First-principles data

Formula; Symmetry; Method; Remark; Result
BaAuZnIn; R3m, no. 160; r2SCAN+rVV10; doubtful: it includes the strain energy of another functional's geometry; ΔH_f -0.48 eV atom⁻¹
ordered W0.25Mo0.75N; P3m1, no. 156; optB88-vdW; -; computed energy band gap 0.00 eV